Computed values

The reaction SnH3* → SnH* + H2(g) (elimination from an adsorbed fragment; the group's H leaves with one of its own H atoms) at two bonded surface atoms (Ge-SnH3 and Ge-H) on Ge(110) with H termination away from the reaction site (1.36 nm² cell) was studied in transition-state theory on HSE06-D3(BJ)//r2SCAN+rVV10 (remark: not checked against measurements; a higher saddle may lie on the way; the surface rearranged as it relaxed), where its log10(k/s⁻¹) at 300 °C equals 0.4, its log10(k/s⁻¹) at 400 °C equals 2.3 and its log10(k/s⁻¹) at 500 °C equals 3.7. The reaction O-Sn(iPr)(NMe2)2* + H2O → O-Sn(iPr)(NMe2)(OH)* + HNMe2 (co-reactant's ligand exchange; following O-H* + Sn(iPr)(NMe2)3 → O-Sn(iPr)(NMe2)2* + HNMe2; the grafted Sn is bonded to two O of the surface) on a-InGaZnO₄ with 6.9 OH/nm² (1.16 nm² cell) was studied in transition-state theory on HSE06-D3(BJ)//r2SCAN+rVV10 (remark: r2SCAN+rVV10 missed its lab check on barriers; one patch of a glass that a learned potential made), where its log10 of the surface reaction rate constant in s⁻¹, starting from the adsorbed state, at 300 °C equals 6.3 and its log10 of the surface reaction rate constant in s⁻¹, starting from the adsorbed state, at 400 °C equals 7.3. Within transition-state theory on ωB97M-V//r2SCAN+rVV10, the reaction SiHCl3(g) → SiHCl2* + Cl* (dissociative adsorption) at the two atoms of one dimer (bare Si and bare Si) on Si₀.₅Ge₀.₅(001)-(2×1):H, with the reaction site excluded from the H coverage (2.46 nm² cell) (remark: r2SCAN+rVV10 missed its lab check on barriers; one random arrangement of the alloy) is found to have a log10 of the surface reaction rate constant in s⁻¹, starting from the adsorbed state, at 800 °C of 10.6 and a log10 of the surface reaction rate constant in s⁻¹, starting from the adsorbed state, at 1000 °C of 10.8. The reaction O-H* + O-Zr(NMe2)3* → (O)2Zr(NMe2)2* + HNMe2 (later ligand exchange; following O-H* + Zr(NMe2)4 → O-Zr(NMe2)3* + HNMe2; the grafted Zr is bonded to two O of the surface) on hydroxylated monoclinic ZrO₂(1̄11) with 4.5 bridging OH/nm² (1.33 nm² cell) was studied in transition-state theory on rev-vdW-DF2//r2SCAN+rVV10 (remark: r2SCAN+rVV10 missed its lab check on barriers; the products lie above the transition state), where its log10(k/s⁻¹) at 100 °C equals 0.2, its log10(k/s⁻¹) at 200 °C equals 3.0, its log10(k/s⁻¹) at 300 °C equals 4.8 and its log10(k/s⁻¹) at 400 °C equals 6.1. The reaction GeH2(g) + H* → GeH3* (insertion in a surface bond) at a surface Si atom at a step's edge on H-terminated Si(001)-(2×1) with nonrebonded SB steps (4.73 nm² cell) was studied in transition-state theory on HSE06-D3(BJ)//r2SCAN+rVV10 (remark: not checked against measurements), where its log10 of the surface reaction rate constant in s⁻¹, starting from the adsorbed state, at 400 °C equals 10.1, its log10 of the surface reaction rate constant in s⁻¹, starting from the adsorbed state, at 600 °C equals 10.6, its log10 of the surface reaction rate constant in s⁻¹, starting from the adsorbed state, at 800 °C equals 11.0 and its log10 of the surface reaction rate constant in s⁻¹, starting from the adsorbed state, at 1000 °C equals 11.2. Within transition-state theory on rev-vdW-DF2//r2SCAN+rVV10, the reaction N-H* + Sn(NMe2)4 → N-Sn(NMe2)3* + HNMe2 (first ligand exchange) on AlN(101̄0) fully covered by NH₂ on the top Al sites and H on the top N sites, one per site (0.93 nm² cell) (remark: r2SCAN+rVV10 missed its lab check on barriers; a higher saddle may lie on the way; a lower path may exist; crowded by its periodic images) is found to have a log10 of the surface reaction rate constant in s⁻¹, starting from the adsorbed state, at 100 °C of 0.3, a log10 of the surface reaction rate constant in s⁻¹, starting from the adsorbed state, at 200 °C of 2.9, a log10 of the surface reaction rate constant in s⁻¹, starting from the adsorbed state, at 300 °C of 4.7 and a log10 of the surface reaction rate constant in s⁻¹, starting from the adsorbed state, at 400 °C of 5.9. The ligand transfer O* + MoF6 → O-MoF5* + F*, which hands F to a top Ga atom (originally bonded to 3 O) on clean β-Ga₂O₃(010) (1.37 nm² cell) was studied in transition-state theory on RPBE//r2SCAN+rVV10 (remark: not checked against measurements; a surface atom is also pulled from its site; the surface is metastable, as it has a lower form), where its log10 of the surface reaction rate constant in s⁻¹ at 150 °C, from the adsorbed state equals 3.2, its log10 of the surface reaction rate constant in s⁻¹ at 250 °C, from the adsorbed state equals 5.0 and its log10 of the surface reaction rate constant in s⁻¹ at 350 °C, from the adsorbed state equals 6.2. Within transition-state theory on HSE06-D3(BJ)//r2SCAN+rVV10 with a ωB97M-V cluster correction, the reaction CH3* + H* → CH4(g) (recombinative desorption) at an atom of a step's edge and the lower terrace's nearest (Si-CH3 and C-H) on stepped 4H-SiC(0001̄) surface with bilayer steps, H-terminated except at the reaction site (2.62 nm² cell) (remark: r2SCAN+rVV10 missed its lab check on barriers; a state with two lone dangling bonds may have a lower, spin-polarized form) is found to have a log10(k/s⁻¹) at 1100 °C of 1.3, a log10(k/s⁻¹) at 1350 °C of 3.2 and a log10(k/s⁻¹) at 1600 °C of 4.6. Within transition-state theory on rev-vdW-DF2//r2SCAN+rVV10, the etch step (*O)3Si(SH) + HF(g) + H2O(g) → (*O)2SiF(SH) + *OH + H2O(g) (HF breaking the Si-O back bond, with H2O as the proton's relay) on α-cristobalite SiO2(101) with 4.9 single silanols per nm² (1.63 nm² cell) (remark: r2SCAN+rVV10 missed its lab check on barriers; the products lie above the transition state) is found to have a log10 k (k in s⁻¹, reaction from the adsorbed state, 25 °C) of -13.9, a log10 k (k in s⁻¹, reaction from the adsorbed state, 250 °C) of -2.4 and a log10 k (k in s⁻¹, reaction from the adsorbed state, 600 °C) of 3.8. The reaction BH3 → BH2* + H* (dissociative adsorption) on clean Mo(110) (1.12 nm² cell) was studied in transition-state theory on r2SCAN+rVV10 (remark: this method missed its lab check on barriers), where its log10 of the surface reaction rate constant in s⁻¹, starting from the adsorbed state, at 100 °C equals 9.6, its log10 of the surface reaction rate constant in s⁻¹, starting from the adsorbed state, at 200 °C equals 10.5, its log10 of the surface reaction rate constant in s⁻¹, starting from the adsorbed state, at 300 °C equals 11.1 and its log10 of the surface reaction rate constant in s⁻¹, starting from the adsorbed state, at 400 °C equals 11.5. Within transition-state theory on rev-vdW-DF2//r2SCAN+rVV10, the etch step *NbO + *Cl → NbOCl(g) (the Nb is an adatom, and takes Cl from the terrace) on Nb(110) with 4.9 Cl/nm² on the terrace (1.23 nm² cell) (remark: not checked against measurements; its electronic state is in doubt; the products lie above the transition state; the saddle may be that of another motion) is found to have a log10(k/s⁻¹) for barrier crossing at 25 °C of 6.8, a log10(k/s⁻¹) for barrier crossing at 250 °C of 9.4 and a log10(k/s⁻¹) for barrier crossing at 600 °C of 10.8. The reaction O-H* + O-Hf(NMe2)3* → (O)2Hf(NMe2)2* + HNMe2 (later ligand exchange; following O-H* + Hf(NMe2)4 → O-Hf(NMe2)3* + HNMe2; the grafted Hf is bonded to one O and two OH of the surface) on hydroxylated hexagonal La2O3(0001), with 10.0 OH per nm² (1.20 nm² cell) was studied in transition-state theory on r2SCAN+rVV10 (remark: this method missed its lab check on barriers), where its log10(k/s⁻¹) at 100 °C equals 10.3, its log10(k/s⁻¹) at 200 °C equals 10.8, its log10(k/s⁻¹) at 300 °C equals 11.2 and its log10(k/s⁻¹) at 400 °C equals 11.4. The ligand transfer O* + NbF5 → O-NbF4* + F*, which hands F to a top Al atom (originally bonded to 3 O) on uncovered amorphous Al₂O₃ surface (1.11 nm² cell) was studied in transition-state theory on RPBE//r2SCAN+rVV10 (remark: not checked against measurements; a higher saddle may lie on the way; a ligand has nearly transferred in the adsorbed state; one patch of a glass that a learned potential made; other bonds change too), where its log10 of the surface reaction rate constant in s⁻¹ at 150 °C, from the adsorbed state equals 10.1, its log10 of the surface reaction rate constant in s⁻¹ at 250 °C, from the adsorbed state equals 10.8 and its log10 of the surface reaction rate constant in s⁻¹ at 350 °C, from the adsorbed state equals 11.3. Within transition-state theory on rev-vdW-DF2//r2SCAN+rVV10, the reaction NH2* + H2O2 → OOH* + NH3 (surface group's replacement) on amorphous Si2N2O with 1.7 NH2, 3.4 OH and 3.4 NH per nm² (1.18 nm² cell) (remark: not checked against measurements; its edge-sharing tetrahedra may be unusually reactive; one patch of a glass that a learned potential made) is found to have a log10 of the surface reaction rate constant in s⁻¹, starting from the adsorbed state, at 300 °C of 4.9 and a log10 of the surface reaction rate constant in s⁻¹, starting from the adsorbed state, at 400 °C of 5.8. Within transition-state theory on rev-vdW-DF2//r2SCAN+rVV10, the reaction N-HfCl3* + N2H4 → N-HfCl2(NHNH2)* + HCl (co-reactant's ligand exchange; following N-H* + HfCl4 → N-HfCl3* + HCl; the grafted Hf is bonded to one N and three NH2 of the surface) on NH₂/NH-terminated β-Si₃N₄(0001) (6.0 NH₂ nm⁻², 6.0 NH nm⁻²) (1.50 nm² cell) (remark: r2SCAN+rVV10 missed its lab check on barriers; a higher saddle may lie on the way; the products lie above the transition state) is found to have a log10 of the rate constant in s⁻¹ from an intermediate at 300 °C of 4.1 and a log10 of the rate constant in s⁻¹ from an intermediate at 400 °C of 5.4. The reaction O-ZnEt* + O3 → O-Zn(CH2CH2-OOOH)* (oxidant's insertion; following O-H* + ZnEt2 → O-ZnEt* + C2H6; the grafted Zn is bonded to one O and one OH of the surface) on hydroxylated wurtzite ZnO(0001), with 5.6 bridging OH per nm² (1.08 nm² cell) was studied in transition-state theory on HSE06-D3(BJ)//r2SCAN+rVV10 (remark: not checked against measurements; a higher saddle may lie on the way; a spin crossing wasn't calculated; an electron probably moves on adsorption; its electronic state is in doubt; one determinant describes ozone poorly; the polar slab has an unscreened field; the surface has already gained unpaired spins), where its log10 of the surface reaction rate constant in s⁻¹, starting from the adsorbed state, at 100 °C equals 4.2, its log10 of the surface reaction rate constant in s⁻¹, starting from the adsorbed state, at 200 °C equals 6.1, its log10 of the surface reaction rate constant in s⁻¹, starting from the adsorbed state, at 300 °C equals 7.3 and its log10 of the surface reaction rate constant in s⁻¹, starting from the adsorbed state, at 400 °C equals 8.2.